Relaxed structures from a DFT study of Cu at the coincidence interface of Mo(110) with two sheets of graphene

They can include metastable forms and reference structures, such as a clean host or a free molecule. Learned potentials proposed many of the starting structures, and made any amorphous part.

A slab (C88CuMo96), relaxed in r2SCAN+rVV10 with the first 60 atoms held:
185
Lattice="1.8149 10.2666 0 -9.9819 5.1333 0 0 0 30.06" pbc="T T F"
C -5.473 10.73 9.573
C -4.086 11.024 9.614
C -4.894 8.398 9.722
C -5.863 9.403 9.737
C -6.438 11.729 9.739
C -3.52 8.694 9.757
C -3.122 10.023 9.778
C -3.699 12.345 9.825
C -6.036 13.057 9.795
C -4.665 13.352 9.801
C -5.284 7.086 10
C -2.564 7.698 10.038
C -6.088 4.4 10.061
C -4.325 6.07 10.112
C -2.96 6.374 10.145
C -7.204 9.109 10.107
C -1.772 10.313 10.148
C -7.791 11.437 10.077
C -6.99 14.052 10.092
C -4.173 2.376 10.19
C -4.732 4.732 10.185
C -8.411 5.111 10.191
C -7.046 5.419 10.156
C -6.639 6.76 10.165
C 1.209 7.289 10.248
C -1.184 7.99 10.241
C -8.188 10.099 10.226
C -3.769 3.719 10.337
C -2.386 4.034 10.342
C 0.403 4.657 10.347
C -1.989 5.363 10.343
C -0.193 6.996 10.321
C -8.987 7.451 10.337
C -7.604 7.77 10.289
C -0.783 9.33 10.274
C -1.373 11.651 10.318
C -8.371 13.76 10.276
C -1.795 1.696 10.385
C 0.005 3.324 10.447
C -0.593 5.658 10.414
C -9.383 6.122 10.379
C 0.618 9.624 10.358
C -0.797 0.695 10.466
C -1.396 3.029 10.454
Mo -7.962 4.524 12.526
Mo -5.227 4.489 12.514
Mo -3.43 7.044 12.519
Mo -6.158 7.075 12.505
Mo -7.042 9.609 12.515
Mo -7.939 12.18 12.54
Mo -2.529 12.222 12.537
Mo -1.604 1.899 12.626
Mo -2.489 4.467 12.597
Mo 0.206 4.518 12.61
Mo -8.897 7.095 12.6
Mo -0.707 7.073 12.592
Mo -4.327 9.641 12.594
Mo -1.64 9.649 12.56
Mo 1.114 9.608 12.603
Mo -5.235 12.199 12.588
Cu -4.888 10.351 4.408
C -4.377 9.852 6.406
C -5.375 10.877 6.395
C -2.998 10.169 6.529
C -6.754 10.561 6.529
C -4.962 12.211 6.536
C -4.789 8.521 6.565
C -2.029 9.161 6.614
C -7.724 11.569 6.605
C -7.318 12.901 6.633
C -5.943 13.207 6.641
C 0.89 6.128 6.732
C -0.087 7.134 6.734
C -3.809 7.525 6.679
C -2.434 7.831 6.66
C -6.161 8.227 6.684
C 0.317 8.463 6.728
C -7.145 9.234 6.671
C -0.66 9.47 6.728
C -2.606 11.498 6.655
C -3.59 12.505 6.659
C -8.292 13.903 6.749
C -5.007 3.56 6.827
C -7.357 4.263 6.798
C -5.985 4.567 6.847
C -4.21 6.203 6.836
C -1.46 6.829 6.772
C -6.56 6.905 6.843
C -1.243 11.8 6.847
C -3.637 3.866 6.943
C 0.492 4.803 6.862
C -3.233 5.197 6.929
C -8.334 5.267 6.899
C -1.86 5.503 6.909
C -5.582 5.897 6.864
C -7.931 6.598 6.936
C -8.509 8.932 6.856
C -0.262 10.795 6.852
C -7.892 15.228 6.881
C -0.705 0.832 6.958
C -0.301 2.162 7.029
C -2.658 2.861 6.976
C -1.284 3.168 7.035
C -0.88 4.499 6.973
C -8.91 7.604 6.974
Mo -6.163 3.215 14.708
Mo -3.447 3.212 14.74
Mo -7.05 5.778 14.701
Mo -4.333 5.789 14.697
Mo -2.513 8.336 14.733
Mo 0.204 8.344 14.741
Mo -7.935 8.355 14.732
Mo -5.224 8.352 14.702
Mo -8.848 10.924 14.735
Mo -6.142 10.929 14.714
Mo -3.435 10.903 14.724
Mo -0.723 10.904 14.747
Mo -7.059 13.487 14.734
Mo -0.7 3.216 14.78
Mo -9.772 5.78 14.768
Mo -1.61 5.783 14.761
Mo -1.616 1.932 16.972
Mo -7.956 4.495 16.957
Mo -5.245 4.502 16.955
Mo -2.526 4.503 16.963
Mo 0.214 4.498 16.97
Mo -8.859 7.061 16.963
Mo -6.141 7.063 16.954
Mo -3.431 7.068 16.955
Mo -0.698 7.061 16.969
Mo -7.048 9.631 16.96
Mo -4.335 9.632 16.953
Mo -1.614 9.628 16.967
Mo 1.109 9.633 16.971
Mo -7.957 12.2 16.964
Mo -5.238 12.198 16.955
Mo -2.525 12.2 16.964
Mo -6.149 3.218 19.192
Mo -3.429 3.216 19.193
Mo -0.702 3.215 19.19
Mo -9.775 5.782 19.191
Mo -7.053 5.782 19.192
Mo -4.333 5.782 19.191
Mo -1.611 5.781 19.19
Mo -7.957 8.348 19.193
Mo -5.238 8.346 19.191
Mo -2.519 8.349 19.189
Mo 0.205 8.348 19.196
Mo -8.866 10.914 19.197
Mo -6.144 10.914 19.19
Mo -3.428 10.916 19.191
Mo -0.706 10.916 19.198
Mo -7.052 13.481 19.19
Mo -1.61 1.931 21.426
Mo -7.961 4.5 21.426
Mo -5.24 4.498 21.426
Mo -2.517 4.497 21.426
Mo 0.205 4.499 21.426
Mo -8.869 7.066 21.427
Mo -6.146 7.065 21.425
Mo -3.425 7.063 21.425
Mo -0.703 7.066 21.428
Mo -7.053 9.63 21.426
Mo -4.331 9.631 21.425
Mo -1.61 9.633 21.427
Mo 1.113 9.631 21.428
Mo -7.961 12.197 21.427
Mo -5.24 12.199 21.425
Mo -2.519 12.2 21.426
Mo -6.148 3.216 23.556
Mo -3.425 3.216 23.554
Mo -0.702 3.215 23.555
Mo -9.777 5.782 23.555
Mo -7.055 5.78 23.555
Mo -4.331 5.783 23.555
Mo -1.61 5.782 23.554
Mo -7.961 8.347 23.554
Mo -5.238 8.348 23.556
Mo -2.519 8.35 23.555
Mo 0.205 8.348 23.555
Mo -8.868 10.914 23.554
Mo -6.145 10.914 23.555
Mo -3.426 10.916 23.555
Mo -0.703 10.916 23.554
Mo -7.053 13.481 23.556

A slab (C88CuMo96), relaxed in r2SCAN+rVV10 with the first 60 atoms held:
185
Lattice="1.8149 10.2666 0 -9.9819 5.1333 0 0 0 30.06" pbc="T T F"
C -5.473 10.73 9.573
C -4.086 11.024 9.614
C -4.894 8.398 9.722
C -5.863 9.403 9.737
C -6.438 11.729 9.739
C -3.52 8.694 9.757
C -3.122 10.023 9.778
C -3.699 12.345 9.825
C -6.036 13.057 9.795
C -4.665 13.352 9.801
C -5.284 7.086 10
C -2.564 7.698 10.038
C -6.088 4.4 10.061
C -4.325 6.07 10.112
C -2.96 6.374 10.145
C -7.204 9.109 10.107
C -1.772 10.313 10.148
C -7.791 11.437 10.077
C -6.99 14.052 10.092
C -4.173 2.376 10.19
C -4.732 4.732 10.185
C -8.411 5.111 10.191
C -7.046 5.419 10.156
C -6.639 6.76 10.165
C 1.209 7.289 10.248
C -1.184 7.99 10.241
C -8.188 10.099 10.226
C -3.769 3.719 10.337
C -2.386 4.034 10.342
C 0.403 4.657 10.347
C -1.989 5.363 10.343
C -0.193 6.996 10.321
C -8.987 7.451 10.337
C -7.604 7.77 10.289
C -0.783 9.33 10.274
C -1.373 11.651 10.318
C -8.371 13.76 10.276
C -1.795 1.696 10.385
C 0.005 3.324 10.447
C -0.593 5.658 10.414
C -9.383 6.122 10.379
C 0.618 9.624 10.358
C -0.797 0.695 10.466
C -1.396 3.029 10.454
Mo -7.962 4.524 12.526
Mo -5.227 4.489 12.514
Mo -3.43 7.044 12.519
Mo -6.158 7.075 12.505
Mo -7.042 9.609 12.515
Mo -7.939 12.18 12.54
Mo -2.529 12.222 12.537
Mo -1.604 1.899 12.626
Mo -2.489 4.467 12.597
Mo 0.206 4.518 12.61
Mo -8.897 7.095 12.6
Mo -0.707 7.073 12.592
Mo -4.327 9.641 12.594
Mo -1.64 9.649 12.56
Mo 1.114 9.608 12.603
Mo -5.235 12.199 12.588
Cu -4.639 9.005 4.469
C -4.408 9.791 6.413
C -4.82 8.44 6.519
C -3.027 10.097 6.535
C -5.4 10.802 6.464
C -4.991 12.126 6.545
C -2.056 9.086 6.622
C -6.771 10.486 6.555
C -7.747 11.491 6.629
C -3.616 12.429 6.647
C -5.971 13.129 6.644
C -3.832 7.441 6.679
C -2.46 7.754 6.676
C -6.197 8.147 6.683
C 0.29 8.386 6.742
C -7.172 9.157 6.684
C -0.688 9.392 6.735
C -2.634 11.423 6.654
C -7.344 12.822 6.651
C -5.033 3.482 6.809
C -7.385 4.185 6.786
C -6.012 4.49 6.83
C -4.236 6.124 6.836
C 0.866 6.051 6.754
C -6.59 6.825 6.84
C -1.485 6.752 6.794
C -0.112 7.057 6.756
C -1.269 11.724 6.843
C -8.32 13.825 6.76
C -3.664 3.789 6.935
C 0.466 4.726 6.88
C -3.26 5.119 6.933
C -8.362 5.188 6.892
C -1.887 5.426 6.923
C -5.611 5.818 6.853
C -7.96 6.519 6.933
C -8.536 8.854 6.867
C -0.289 10.719 6.853
C -7.92 15.15 6.881
C -0.732 0.755 6.956
C -0.329 2.085 7.028
C -2.684 2.784 6.971
C -1.31 3.091 7.037
C -0.906 4.422 6.984
C -8.937 7.526 6.975
Mo -6.163 3.215 14.708
Mo -3.447 3.212 14.74
Mo -7.05 5.778 14.701
Mo -4.333 5.789 14.697
Mo -2.513 8.336 14.733
Mo 0.204 8.344 14.741
Mo -7.935 8.355 14.732
Mo -5.224 8.352 14.702
Mo -8.848 10.924 14.735
Mo -6.143 10.929 14.714
Mo -3.435 10.903 14.724
Mo -0.723 10.904 14.747
Mo -7.059 13.487 14.734
Mo -0.7 3.216 14.78
Mo -9.772 5.78 14.768
Mo -1.61 5.782 14.761
Mo -1.616 1.932 16.972
Mo -7.956 4.495 16.957
Mo -5.245 4.502 16.955
Mo -2.526 4.503 16.963
Mo 0.214 4.498 16.97
Mo -8.859 7.061 16.963
Mo -6.141 7.063 16.954
Mo -3.431 7.068 16.955
Mo -0.698 7.061 16.969
Mo -7.048 9.631 16.96
Mo -4.335 9.632 16.953
Mo -1.614 9.628 16.967
Mo 1.109 9.633 16.971
Mo -7.957 12.2 16.964
Mo -5.238 12.198 16.955
Mo -2.525 12.2 16.964
Mo -6.149 3.218 19.192
Mo -3.429 3.216 19.193
Mo -0.702 3.215 19.19
Mo -9.775 5.781 19.191
Mo -7.053 5.782 19.192
Mo -4.333 5.782 19.191
Mo -1.611 5.781 19.19
Mo -7.957 8.348 19.193
Mo -5.238 8.346 19.191
Mo -2.519 8.349 19.189
Mo 0.205 8.348 19.196
Mo -8.866 10.914 19.197
Mo -6.144 10.914 19.19
Mo -3.428 10.916 19.191
Mo -0.706 10.916 19.198
Mo -7.053 13.481 19.19
Mo -1.61 1.931 21.426
Mo -7.961 4.5 21.426
Mo -5.241 4.498 21.426
Mo -2.517 4.497 21.426
Mo 0.205 4.499 21.426
Mo -8.869 7.066 21.427
Mo -6.146 7.065 21.425
Mo -3.425 7.063 21.425
Mo -0.703 7.066 21.428
Mo -7.053 9.629 21.426
Mo -4.331 9.631 21.425
Mo -1.61 9.633 21.427
Mo 1.113 9.631 21.428
Mo -7.961 12.197 21.427
Mo -5.24 12.199 21.425
Mo -2.519 12.2 21.426
Mo -6.148 3.216 23.556
Mo -3.425 3.216 23.554
Mo -0.702 3.215 23.555
Mo -9.777 5.782 23.555
Mo -7.055 5.78 23.555
Mo -4.331 5.783 23.555
Mo -1.61 5.781 23.554
Mo -7.961 8.347 23.554
Mo -5.239 8.348 23.556
Mo -2.519 8.349 23.555
Mo 0.205 8.348 23.555
Mo -8.869 10.914 23.554
Mo -6.145 10.914 23.555
Mo -3.426 10.916 23.555
Mo -0.703 10.916 23.554
Mo -7.053 13.481 23.556

A slab (C88CuMo96), relaxed in r2SCAN+rVV10 with the first 60 atoms held:
185
Lattice="1.8149 10.2666 0 -9.9819 5.1333 0 0 0 30.06" pbc="T T F"
C -5.473 10.73 9.573
C -4.086 11.024 9.614
C -4.894 8.398 9.722
C -5.863 9.403 9.737
C -6.438 11.729 9.739
C -3.52 8.694 9.757
C -3.122 10.023 9.778
C -3.699 12.345 9.825
C -6.036 13.057 9.795
C -4.665 13.352 9.801
C -5.284 7.086 10
C -2.564 7.698 10.038
C -6.088 4.4 10.061
C -4.325 6.07 10.112
C -2.96 6.374 10.145
C -7.204 9.109 10.107
C -1.772 10.313 10.148
C -7.791 11.437 10.077
C -6.99 14.052 10.092
C -4.173 2.376 10.19
C -4.732 4.732 10.185
C -8.411 5.111 10.191
C -7.046 5.419 10.156
C -6.639 6.76 10.165
C 1.209 7.289 10.248
C -1.184 7.99 10.241
C -8.188 10.099 10.226
C -3.769 3.719 10.337
C -2.386 4.034 10.342
C 0.403 4.657 10.347
C -1.989 5.363 10.343
C -0.193 6.996 10.321
C -8.987 7.451 10.337
C -7.604 7.77 10.289
C -0.783 9.33 10.274
C -1.373 11.651 10.318
C -8.371 13.76 10.276
C -1.795 1.696 10.385
C 0.005 3.324 10.447
C -0.593 5.658 10.414
C -9.383 6.122 10.379
C 0.618 9.624 10.358
C -0.797 0.695 10.466
C -1.396 3.029 10.454
Mo -7.962 4.524 12.526
Mo -5.227 4.489 12.514
Mo -3.43 7.044 12.519
Mo -6.158 7.075 12.505
Mo -7.042 9.609 12.515
Mo -7.939 12.18 12.54
Mo -2.529 12.222 12.537
Mo -1.604 1.899 12.626
Mo -2.489 4.467 12.597
Mo 0.206 4.518 12.61
Mo -8.897 7.095 12.6
Mo -0.707 7.073 12.592
Mo -4.327 9.641 12.594
Mo -1.64 9.649 12.56
Mo 1.114 9.608 12.603
Mo -5.235 12.199 12.588
Cu -5.355 12.538 4.479
C -4.919 11.947 6.432
C -4.35 9.605 6.505
C -2.973 9.916 6.547
C -5.333 10.605 6.462
C -5.915 12.966 6.532
C -4.753 8.28 6.627
C -1.999 8.912 6.639
C -6.706 10.307 6.569
C -2.569 11.246 6.631
C -7.687 11.315 6.617
C -3.541 12.254 6.602
C -7.292 12.648 6.602
C -7.321 4.021 6.734
C -3.773 7.277 6.731
C -2.401 7.582 6.714
C -6.124 7.978 6.73
C 0.349 8.213 6.731
C -7.105 8.983 6.72
C -0.628 9.22 6.726
C -8.261 13.654 6.723
C -4.967 3.31 6.778
C -5.948 4.318 6.802
C 0.928 5.877 6.762
C -1.424 6.579 6.819
C -0.051 6.883 6.763
C -0.226 10.545 6.829
C -1.205 11.55 6.818
C -7.858 14.98 6.837
C -0.669 0.582 6.925
C -3.6 3.616 6.923
C 0.529 4.552 6.898
C -3.197 4.948 6.944
C -8.299 5.018 6.856
C -1.824 5.254 6.943
C -5.547 5.646 6.862
C -4.174 5.953 6.861
C -7.896 6.347 6.926
C -6.524 6.654 6.855
C -8.472 8.681 6.889
C -0.266 1.912 7.015
C -2.621 2.61 6.952
C -1.247 2.917 7.031
C -0.843 4.248 6.996
C -8.874 7.353 6.979
Mo -6.163 3.215 14.708
Mo -3.447 3.212 14.74
Mo -7.05 5.778 14.701
Mo -4.333 5.789 14.697
Mo -2.513 8.336 14.733
Mo 0.204 8.344 14.741
Mo -7.935 8.355 14.732
Mo -5.224 8.353 14.702
Mo -8.848 10.924 14.735
Mo -6.143 10.929 14.714
Mo -3.435 10.903 14.724
Mo -0.723 10.904 14.747
Mo -7.059 13.488 14.734
Mo -0.7 3.216 14.78
Mo -9.772 5.78 14.768
Mo -1.61 5.782 14.761
Mo -1.616 1.932 16.972
Mo -7.956 4.495 16.957
Mo -5.245 4.502 16.955
Mo -2.526 4.503 16.963
Mo 0.214 4.498 16.97
Mo -8.859 7.061 16.963
Mo -6.141 7.063 16.954
Mo -3.431 7.068 16.955
Mo -0.698 7.061 16.969
Mo -7.048 9.631 16.96
Mo -4.335 9.632 16.953
Mo -1.614 9.628 16.967
Mo 1.109 9.633 16.971
Mo -7.957 12.2 16.964
Mo -5.238 12.198 16.955
Mo -2.525 12.2 16.964
Mo -6.149 3.218 19.192
Mo -3.429 3.216 19.193
Mo -0.702 3.215 19.19
Mo -9.775 5.782 19.191
Mo -7.053 5.782 19.192
Mo -4.333 5.782 19.191
Mo -1.611 5.781 19.19
Mo -7.957 8.348 19.193
Mo -5.238 8.346 19.191
Mo -2.519 8.349 19.189
Mo 0.205 8.348 19.196
Mo -8.866 10.914 19.197
Mo -6.144 10.914 19.19
Mo -3.428 10.916 19.191
Mo -0.706 10.916 19.198
Mo -7.052 13.481 19.19
Mo -1.61 1.931 21.426
Mo -7.961 4.5 21.426
Mo -5.24 4.498 21.426
Mo -2.518 4.497 21.426
Mo 0.205 4.499 21.426
Mo -8.869 7.066 21.427
Mo -6.146 7.065 21.425
Mo -3.425 7.063 21.425
Mo -0.703 7.066 21.427
Mo -7.053 9.63 21.426
Mo -4.331 9.631 21.425
Mo -1.61 9.633 21.427
Mo 1.113 9.631 21.428
Mo -7.961 12.197 21.427
Mo -5.24 12.199 21.425
Mo -2.519 12.2 21.426
Mo -6.148 3.216 23.556
Mo -3.425 3.216 23.554
Mo -0.702 3.215 23.555
Mo -9.777 5.782 23.555
Mo -7.055 5.78 23.555
Mo -4.331 5.783 23.555
Mo -1.61 5.782 23.554
Mo -7.961 8.347 23.554
Mo -5.238 8.348 23.556
Mo -2.519 8.35 23.555
Mo 0.205 8.348 23.555
Mo -8.868 10.914 23.554
Mo -6.145 10.914 23.555
Mo -3.426 10.916 23.555
Mo -0.703 10.916 23.554
Mo -7.053 13.481 23.556

A slab (C88Mo96), relaxed in r2SCAN+rVV10 with the first 60 atoms held:
184
Lattice="1.8149 10.2666 0 -9.9819 5.1333 0 0 0 30.06" pbc="T T F"
C -5.473 10.73 9.573
C -4.086 11.024 9.614
C -4.894 8.398 9.722
C -5.863 9.403 9.737
C -6.438 11.729 9.739
C -3.52 8.694 9.757
C -3.122 10.023 9.778
C -3.699 12.345 9.825
C -6.036 13.057 9.795
C -4.665 13.352 9.801
C -5.284 7.086 10
C -2.564 7.698 10.038
C -6.088 4.4 10.061
C -4.325 6.07 10.112
C -2.96 6.374 10.145
C -7.204 9.109 10.107
C -1.772 10.313 10.148
C -7.791 11.437 10.077
C -6.99 14.052 10.092
C -4.173 2.376 10.19
C -4.732 4.732 10.185
C -8.411 5.111 10.191
C -7.046 5.419 10.156
C -6.639 6.76 10.165
C 1.209 7.289 10.248
C -1.184 7.99 10.241
C -8.188 10.099 10.226
C -3.769 3.719 10.337
C -2.386 4.034 10.342
C 0.403 4.657 10.347
C -1.989 5.363 10.343
C -0.193 6.996 10.321
C -8.987 7.451 10.337
C -7.604 7.77 10.289
C -0.783 9.33 10.274
C -1.373 11.651 10.318
C -8.371 13.76 10.276
C -1.795 1.696 10.385
C 0.005 3.324 10.447
C -0.593 5.658 10.414
C -9.383 6.122 10.379
C 0.618 9.624 10.358
C -0.797 0.695 10.466
C -1.396 3.029 10.454
Mo -7.962 4.524 12.526
Mo -5.227 4.489 12.514
Mo -3.43 7.044 12.519
Mo -6.158 7.075 12.505
Mo -7.042 9.609 12.515
Mo -7.939 12.18 12.54
Mo -2.529 12.222 12.537
Mo -1.604 1.899 12.626
Mo -2.489 4.467 12.597
Mo 0.206 4.518 12.61
Mo -8.897 7.095 12.6
Mo -0.707 7.073 12.592
Mo -4.327 9.641 12.594
Mo -1.64 9.649 12.56
Mo 1.114 9.608 12.603
Mo -5.235 12.199 12.588
C -4.358 9.864 6.498
C -5.339 10.871 6.487
C -4.761 8.535 6.583
C -2.006 9.166 6.634
C -2.983 10.172 6.563
C -6.714 10.563 6.555
C -7.691 11.57 6.618
C -4.936 12.201 6.556
C -7.289 12.9 6.646
C -5.915 13.206 6.642
C 0.92 6.13 6.734
C -0.058 7.136 6.74
C -3.782 7.531 6.681
C -2.409 7.836 6.677
C -6.134 8.231 6.681
C 0.343 8.466 6.735
C -7.114 9.237 6.675
C -0.636 9.472 6.737
C -2.583 11.5 6.667
C -3.563 12.506 6.661
C -4.98 3.562 6.809
C -7.33 4.263 6.78
C -5.957 4.57 6.824
C -5.555 5.9 6.84
C -4.183 6.207 6.818
C -1.432 6.831 6.777
C -6.533 6.907 6.821
C -8.481 8.933 6.844
C -1.217 11.803 6.843
C -8.265 13.904 6.754
C -0.678 0.835 6.947
C -3.61 3.87 6.922
C 0.52 4.805 6.855
C -3.206 5.201 6.91
C -8.306 5.269 6.879
C -1.832 5.506 6.899
C -7.904 6.599 6.911
C -0.236 10.798 6.852
C -7.865 15.23 6.872
C -0.274 2.165 7.01
C -2.631 2.863 6.959
C -1.256 3.171 7.017
C -0.852 4.501 6.958
C -8.882 7.606 6.953
Mo -6.164 3.215 14.708
Mo -3.447 3.212 14.74
Mo -7.05 5.778 14.701
Mo -4.333 5.789 14.698
Mo -2.513 8.336 14.733
Mo 0.204 8.344 14.741
Mo -7.935 8.355 14.732
Mo -5.224 8.352 14.702
Mo -8.848 10.924 14.735
Mo -6.143 10.929 14.714
Mo -3.435 10.903 14.724
Mo -0.723 10.903 14.747
Mo -7.059 13.487 14.734
Mo -0.7 3.216 14.78
Mo -9.772 5.779 14.768
Mo -1.61 5.782 14.761
Mo -1.616 1.932 16.973
Mo -7.956 4.494 16.957
Mo -5.245 4.502 16.956
Mo -2.526 4.503 16.963
Mo 0.214 4.498 16.97
Mo -8.859 7.061 16.963
Mo -6.141 7.063 16.954
Mo -3.431 7.068 16.955
Mo -0.698 7.061 16.969
Mo -7.048 9.631 16.96
Mo -4.335 9.632 16.953
Mo -1.615 9.628 16.967
Mo 1.109 9.633 16.971
Mo -7.958 12.2 16.964
Mo -5.238 12.197 16.955
Mo -2.525 12.2 16.964
Mo -6.149 3.217 19.192
Mo -3.429 3.216 19.193
Mo -0.702 3.215 19.19
Mo -9.775 5.781 19.191
Mo -7.053 5.782 19.192
Mo -4.333 5.781 19.191
Mo -1.611 5.781 19.19
Mo -7.957 8.348 19.193
Mo -5.238 8.346 19.191
Mo -2.52 8.349 19.189
Mo 0.205 8.348 19.197
Mo -8.866 10.914 19.197
Mo -6.144 10.914 19.19
Mo -3.428 10.916 19.191
Mo -0.706 10.915 19.198
Mo -7.053 13.48 19.19
Mo -1.61 1.931 21.426
Mo -7.962 4.5 21.426
Mo -5.241 4.498 21.426
Mo -2.518 4.497 21.427
Mo 0.205 4.499 21.426
Mo -8.869 7.066 21.427
Mo -6.146 7.064 21.425
Mo -3.425 7.063 21.426
Mo -0.703 7.066 21.428
Mo -7.053 9.629 21.426
Mo -4.332 9.631 21.425
Mo -1.611 9.632 21.427
Mo 1.113 9.63 21.428
Mo -7.961 12.197 21.427
Mo -5.241 12.199 21.425
Mo -2.519 12.2 21.426
Mo -6.148 3.215 23.556
Mo -3.425 3.216 23.554
Mo -0.703 3.215 23.555
Mo -9.777 5.781 23.555
Mo -7.055 5.78 23.556
Mo -4.331 5.783 23.555
Mo -1.61 5.781 23.554
Mo -7.961 8.347 23.554
Mo -5.239 8.347 23.556
Mo -2.519 8.349 23.556
Mo 0.205 8.348 23.555
Mo -8.869 10.913 23.554
Mo -6.146 10.914 23.555
Mo -3.426 10.915 23.555
Mo -0.703 10.916 23.554
Mo -7.053 13.48 23.556

A slab (C88CuMo96, net moment 0.8 μB), relaxed in r2SCAN+rVV10 with the first 60 atoms held:
185
Lattice="1.8149 10.2666 0 -9.9819 5.1333 0 0 0 30.06" pbc="T T F"
C -5.473 10.73 9.573
C -4.086 11.024 9.614
C -4.894 8.398 9.722
C -5.863 9.403 9.737
C -6.438 11.729 9.739
C -3.52 8.694 9.757
C -3.122 10.023 9.778
C -3.699 12.345 9.825
C -6.036 13.057 9.795
C -4.665 13.352 9.801
C -5.284 7.086 10
C -2.564 7.698 10.038
C -6.088 4.4 10.061
C -4.325 6.07 10.112
C -2.96 6.374 10.145
C -7.204 9.109 10.107
C -1.772 10.313 10.148
C -7.791 11.437 10.077
C -6.99 14.052 10.092
C -4.173 2.376 10.19
C -4.732 4.732 10.185
C -8.411 5.111 10.191
C -7.046 5.419 10.156
C -6.639 6.76 10.165
C 1.209 7.289 10.248
C -1.184 7.99 10.241
C -8.188 10.099 10.226
C -3.769 3.719 10.337
C -2.386 4.034 10.342
C 0.403 4.657 10.347
C -1.989 5.363 10.343
C -0.193 6.996 10.321
C -8.987 7.451 10.337
C -7.604 7.77 10.289
C -0.783 9.33 10.274
C -1.373 11.651 10.318
C -8.371 13.76 10.276
C -1.795 1.696 10.385
C 0.005 3.324 10.447
C -0.593 5.658 10.414
C -9.383 6.122 10.379
C 0.618 9.624 10.358
C -0.797 0.695 10.466
C -1.396 3.029 10.454
Mo -7.962 4.524 12.526
Mo -5.227 4.489 12.514
Mo -3.43 7.044 12.519
Mo -6.158 7.075 12.505
Mo -7.042 9.609 12.515
Mo -7.939 12.18 12.54
Mo -2.529 12.222 12.537
Mo -1.604 1.899 12.626
Mo -2.489 4.467 12.597
Mo 0.206 4.518 12.61
Mo -8.897 7.095 12.6
Mo -0.707 7.073 12.592
Mo -4.327 9.641 12.594
Mo -1.64 9.649 12.56
Mo 1.114 9.608 12.603
Mo -5.235 12.199 12.588
Cu -4.919 10.215 4.414
C -4.404 9.71 6.433
C -5.399 10.731 6.414
C -3.025 10.026 6.534
C -6.777 10.417 6.548
C -4.987 12.066 6.525
C -4.815 8.38 6.585
C -2.055 9.018 6.623
C -7.748 11.426 6.618
C -2.632 11.355 6.643
C -3.615 12.363 6.638
C -7.343 12.756 6.629
C -5.968 13.064 6.623
C -0.112 6.991 6.749
C -3.834 7.383 6.697
C -2.46 7.689 6.681
C -6.186 8.085 6.702
C 0.291 8.32 6.73
C -7.169 9.091 6.693
C -0.686 9.326 6.726
C -8.317 13.759 6.741
C -5.032 3.418 6.803
C -7.382 4.12 6.772
C -6.01 4.424 6.824
C 0.866 5.985 6.75
C -4.236 6.06 6.842
C -1.485 6.686 6.792
C -6.586 6.761 6.846
C -0.287 10.653 6.838
C -1.268 11.658 6.829
C -0.73 0.689 6.941
C -3.662 3.724 6.928
C 0.467 4.66 6.879
C -8.359 5.124 6.877
C -3.259 5.054 6.93
C -1.885 5.361 6.921
C -5.608 5.754 6.859
C -7.957 6.454 6.927
C -8.534 8.788 6.871
C -7.917 15.085 6.862
C -0.327 2.019 7.019
C -2.683 2.718 6.96
C -1.309 3.025 7.029
C -0.905 4.356 6.981
C -8.935 7.46 6.973
Mo -6.163 3.215 14.708
Mo -3.447 3.212 14.74
Mo -7.05 5.778 14.701
Mo -4.333 5.789 14.697
Mo -2.513 8.336 14.733
Mo 0.204 8.344 14.741
Mo -7.935 8.355 14.732
Mo -5.224 8.352 14.702
Mo -8.848 10.924 14.735
Mo -6.143 10.929 14.714
Mo -3.435 10.903 14.724
Mo -0.723 10.904 14.747
Mo -7.059 13.487 14.734
Mo -0.7 3.216 14.78
Mo -9.772 5.78 14.768
Mo -1.61 5.783 14.761
Mo -1.616 1.932 16.972
Mo -7.956 4.495 16.957
Mo -5.245 4.502 16.955
Mo -2.526 4.503 16.963
Mo 0.214 4.498 16.97
Mo -8.859 7.061 16.963
Mo -6.141 7.063 16.954
Mo -3.431 7.068 16.955
Mo -0.698 7.061 16.969
Mo -7.048 9.631 16.96
Mo -4.335 9.632 16.953
Mo -1.614 9.628 16.967
Mo 1.109 9.633 16.971
Mo -7.957 12.2 16.964
Mo -5.238 12.198 16.955
Mo -2.525 12.2 16.964
Mo -6.149 3.218 19.192
Mo -3.429 3.216 19.193
Mo -0.702 3.215 19.19
Mo -9.775 5.781 19.191
Mo -7.053 5.782 19.192
Mo -4.333 5.782 19.191
Mo -1.611 5.781 19.19
Mo -7.957 8.348 19.193
Mo -5.238 8.346 19.191
Mo -2.519 8.349 19.189
Mo 0.205 8.348 19.196
Mo -8.866 10.914 19.197
Mo -6.144 10.914 19.19
Mo -3.428 10.916 19.191
Mo -0.706 10.916 19.198
Mo -7.052 13.481 19.19
Mo -1.61 1.931 21.426
Mo -7.961 4.5 21.426
Mo -5.241 4.498 21.426
Mo -2.517 4.497 21.426
Mo 0.205 4.499 21.426
Mo -8.869 7.066 21.427
Mo -6.146 7.065 21.425
Mo -3.425 7.063 21.425
Mo -0.703 7.066 21.428
Mo -7.053 9.629 21.426
Mo -4.331 9.631 21.425
Mo -1.61 9.633 21.427
Mo 1.113 9.631 21.428
Mo -7.961 12.197 21.427
Mo -5.24 12.199 21.425
Mo -2.519 12.2 21.426
Mo -6.148 3.216 23.556
Mo -3.425 3.216 23.554
Mo -0.702 3.215 23.555
Mo -9.777 5.782 23.555
Mo -7.055 5.78 23.555
Mo -4.331 5.783 23.555
Mo -1.61 5.781 23.554
Mo -7.961 8.347 23.554
Mo -5.239 8.348 23.556
Mo -2.519 8.35 23.555
Mo 0.205 8.348 23.555
Mo -8.868 10.914 23.554
Mo -6.145 10.914 23.555
Mo -3.426 10.916 23.555
Mo -0.703 10.916 23.554
Mo -7.053 13.481 23.556
